Simulation summary

Formula	System	Theory	Remark	Result
an O vacancy in amorphous InGaZnO4 of low density (5.53 g/cm³)	168-atom sample no. 5	HSE06 + transition-state theory with r2SCAN prefactors	a learned potential made the glass; not checked against measurements; corrected for the glass's own relaxation	trap-limited defect diffusivity at 100 °C as log10(D in cm²/s), E_F at the CBM, trapping in charge state 0 -20.9; trap-limited defect diffusivity at 200 °C as log10(D in cm²/s), E_F at the CBM, trapping in charge state 0 -16.9; trap-limited defect diffusivity at 300 °C as log10(D in cm²/s), E_F at the CBM, trapping in charge state 0 -14.2; trap-limited defect diffusivity at 400 °C as log10(D in cm²/s), E_F at the CBM, trapping in charge state 0 -12.4
the reaction CH3NC(CH2)N* → CH2CN* + CH3N* on Al-terminated RuAl(100)	-	optB88-vdW//rev-vdW-DF2	the same calculation in rev-vdW-DF2 missed its lab check	energy barrier for the surface reaction from the adsorbed initial state 1.26 eV
isolated Mg⁰–Sc⁰ atom pair	b = 0 trajectory on the lowest electronic state found, as a function of relative translational energy	scalar-relativistic r2SCAN	not checked against measurements	minimum interatomic separation R_min in a collision at 1 eV 2.193 angstrom; minimum interatomic separation R_min in a collision at 3 eV 1.912 angstrom; minimum interatomic separation R_min in a collision at 10 eV 1.524 angstrom; minimum interatomic separation R_min in a collision at 30 eV 1.217 angstrom; minimum interatomic separation R_min in a collision at 100 eV 0.907 angstrom; minimum interatomic separation R_min in a collision at 300 eV 0.628 angstrom
α-PbO2-type TiO2 supercell (12 formula units) containing 2 Lu on the Ti sublattice and 1 oxygen vacancy	lowest in energy of the arrangements tried, cell shape and volume relaxed	HSE06 on r2SCAN+rVV10 geometries	the same calculation in r2SCAN+rVV10 missed its lab check; the rutile cell can't hold a distortion that may lower it; the α-PbO2-type cell is partly reconstructed; these methods wrongly put other TiO2 phases below rutile; the α-PbO2-type cell's phonons weren't tested	ΔE vs. rutile -37.0 meV per formula unit